DFT results

1. BaSbAs [P3m1]: optB88-vdW DOS within ~0.2 eV of EF 0.192 states/eV per atom
2. KBaBi [F-43m]: WC electron effective mass 0.18 m_e
3. NiWTe [P3m1]: optB88-vdW formation energy 0.74 eV/atom
4. Ga₂Al₂AsBi₃ [P3m1]: r2SCAN lowest zone-center optical phonon frequency (negative if imaginary) 29.86 1/cm
5. Hg₄CdSSe₄ [Imm2]: PBEsol mean atomic volume 28.1 Å³ per atom
6. ω-Nb [P6/mmm]: vdW-DF-cx DOS within ~0.4 eV of EF 0.998 states/eV per atom, highest zone-center phonon frequency of the computed cell 253.8 1/cm
7. Ni₂AlGa [P4/mmm]: HSE12 DOS within ~0.2 eV of EF 0.262 states/eV per atom, average electron speed at the Fermi level 10.44 10⁵ m/s
8. Sr₂CaTe₃ [P-3m1]: PBEsol low-frequency dielectric constant 11.9
9. Ge₄SSeTe₂ [R3m]: HSE06 theoretical electronic band gap 0.66 eV
10. LiZrSe₂ [P-3m1], -1.5% strain applied along the [0001] axis: PBEsol DOS within ~0.2 eV of EF 0.392 states/eV per atom, average electron speed at the Fermi level 5.351 10⁵ m/s, strain-induced change in total energy 1.171 meV atom⁻¹, axial stress under uniaxial loading (tensile positive) -1.269 GPa
11. cristobalite-type aluminum phosphate [I-4], +0.75% strain applied along the [100] axis: HSE06 (remark: doubtful: two programs disagree under PBEsol) longest P bond length in the first coordination shell 1.519 Å
12. LuCuO₂ [R-3m]: HSE06 theoretical electronic band gap 3.85 eV
13. ZrPdAl [P6₃/mmc]: PET-OMat-S (machine-learned potential) C44 35.22 GPa, Poisson's ratio (Hill) 0.387, polycrystalline P-wave velocity 4.879 km/s, vt (polycrystal) 2.094 km/s, ΘD (elastic) 269.3 K
14. Ca2Mg3Pd2 [C2/m], -1% biaxial strain in the (001) plane: HSE06 theoretical electronic band gap 0.00 eV
15. Sr₂Au₄ZnAgAl₄ [C2/m]: AM05 DOS within ~0.4 eV of EF 0.333 states/eV per atom
16. AuPt₃ [I4/mmm]: AM05 mean atomic volume 15.4 Å³ per atom